First-principles data

Within DFT-r2SCAN, Pd2Al in Pnma, orthorhombic (absolute temperature 600 K) (remark: metallic, and in good metals electrons carry most of the heat; the lattice part leaves out scattering by electrons, so may be too high) is found to have a lattice component of thermal conductivity (κ_l) of 1.8 W/m·K, an isotopically pure lattice thermal conductivity of 1.8 W/m·K, a phonon thermal conductivity for a grain size of 100 nm of 1.5 W/m·K, a lattice heat diffusivity of 0.62 mm²/s, a volumetric heat capacity at constant volume of 2.84 MJ/(m³ K) and an anharmonic phonon line width in % of frequency (heat-capacity-weighted average) of 4.9. Within DFT-r2SCAN, CdSiP2 in I-42d, tetragonal (absolute temperature 600 K) is found to have a lattice component of thermal conductivity (κ_l) of 5.5 W/m·K, an isotopically pure lattice thermal conductivity of 5.6 W/m·K, a phonon thermal conductivity for a grain size of 100 nm of 2.4 W/m·K, a lattice heat diffusivity of 2.9 mm²/s, a volumetric heat capacity at constant volume of 1.87 MJ/(m³ K) and an anharmonic phonon line width in % of frequency (heat-capacity-weighted average) of 1.8. BaTiTeO6 in P312, trigonal (absolute temperature 300 K) was studied in DFT-r2SCAN, where its lattice component of thermal conductivity (κ_l) equals 5.1 W/m·K, its isotopically pure lattice thermal conductivity equals 5.1 W/m·K, its phonon thermal conductivity for a grain size of 100 nm equals 3.7 W/m·K, its lattice heat diffusivity equals 2.5 mm²/s, its volumetric heat capacity at constant volume equals 2.04 MJ/(m³ K) and its anharmonic phonon line width in % of frequency (heat-capacity-weighted average) equals 1.7. PbAl(OH)2F3 in P-1, triclinic (absolute temperature 300 K) was studied in r2SCAN+rVV10, where its phononic part of the thermal conductivity for heat flow along the crystallographic a axis equals 3.1 W/m·K, its lattice thermal conductivity κ_l in the b direction equals 2.3 W/m·K and its lattice thermal conductivity κ_l in the c direction equals 2.8 W/m·K. Within r2SCAN+rVV10, FeNbTe3 in P2_1/m, monoclinic (absolute temperature 300 K) is found to have a phononic part of the thermal conductivity for heat flow along the crystallographic a axis of 1.6 W/m·K, a lattice thermal conductivity κ_l in the b direction of 7.5 W/m·K and a lattice thermal conductivity κ_l in the c direction of 4.5 W/m·K. Within r2SCAN+U, SrMn(SO4)2 in R-3, rhombohedral (absolute temperature 300 K) is found to have a phononic part of the thermal conductivity for heat flow along the crystallographic a axis of 1.8 W/m·K, a lattice thermal conductivity κ_l in the b direction of 1.8 W/m·K and a lattice thermal conductivity κ_l in the c direction of 1.5 W/m·K. IrO2F in Cc, monoclinic (absolute temperature 300 K) was studied in DFT-r2SCAN (remark: metallic, and in good metals electrons carry most of the heat; the lattice part leaves out scattering by electrons, so may be too high), where its phononic part of the thermal conductivity for heat flow along the crystallographic a axis equals 20 W/m·K, its lattice thermal conductivity κ_l in the b direction equals 18 W/m·K and its lattice thermal conductivity κ_l in the c direction equals 25 W/m·K. Na2CeCdO4 in P2/m, monoclinic (absolute temperature 300 K) was studied in DFT-r2SCAN, where its phononic part of the thermal conductivity for heat flow along the crystallographic a axis equals 3.2 W/m·K, its lattice thermal conductivity κ_l in the b direction equals 4.4 W/m·K and its lattice thermal conductivity κ_l in the c direction equals 2.5 W/m·K. Within r2SCAN+rVV10, SrCuScTe2Se in Cmcm, orthorhombic (absolute temperature 300 K) is found to have a lattice component of thermal conductivity (κ_l) of 2.3 W/m·K, an isotopically pure lattice thermal conductivity of 2.3 W/m·K, a phonon thermal conductivity for a grain size of 100 nm of 1.8 W/m·K, a lattice heat diffusivity of 1.5 mm²/s, a volumetric heat capacity at constant volume of 1.57 MJ/(m³ K) and an anharmonic phonon line width in % of frequency (heat-capacity-weighted average) of 2.8. Cr2ReO6 in P42/mnm (at 300 K) was studied in r2SCAN+U, where its lattice component of thermal conductivity (κ_l) equals 39 W/m·K, its isotopically pure lattice thermal conductivity equals 39 W/m·K, its phonon thermal conductivity for a grain size of 100 nm equals 16 W/m·K, its lattice heat diffusivity equals 14 mm²/s, its volumetric heat capacity at constant volume equals 2.85 MJ/(m³ K) and its anharmonic phonon line width in % of frequency (heat-capacity-weighted average) equals 0.61. C40 TiSi2 in P6_222, hexagonal (absolute temperature 600 K) was studied in DFT-r2SCAN (remark: metallic, and in good metals electrons carry most of the heat; by r2SCAN, their part is 54 W/(m K) at 300 K; the lattice part leaves out scattering by electrons, so may be too high), where its lattice component of thermal conductivity (κ_l) equals 9.8 W/m·K, its isotopically pure lattice thermal conductivity equals 10 W/m·K, its phonon thermal conductivity for a grain size of 100 nm equals 7.5 W/m·K, its lattice heat diffusivity equals 3.4 mm²/s, its volumetric heat capacity at constant volume equals 2.85 MJ/(m³ K) and its anharmonic phonon line width in % of frequency (heat-capacity-weighted average) equals 0.86. Sm2MnTiO6 in P2_1/c, monoclinic (absolute temperature 600 K) was studied in r2SCAN+U, where its lattice component of thermal conductivity (κ_l) equals 2.2 W/m·K, its isotopically pure lattice thermal conductivity equals 2.2 W/m·K, its phonon thermal conductivity for a grain size of 100 nm equals 1.8 W/m·K, its lattice heat diffusivity equals 0.67 mm²/s, its volumetric heat capacity at constant volume equals 3.21 MJ/(m³ K) and its anharmonic phonon line width in % of frequency (heat-capacity-weighted average) equals 7.1.